## supported 6-atom Ni cluster on hydroxylated m-HfO$_{2}$(-111) bearing 2.3 terminal and 2.3 bridging OH groups per square nanometre, lowest-energy structure found, unreacted with the surface
rev-vdW-DF2 results
remark: the same calculation in r2SCAN+rVV10 missed its lab check; rests on an intact structure that is metastable against reacting with the surface; the program warned about an electronic state
energy to split into adsorbed clusters of 3 and 3 atoms: 1.95 eV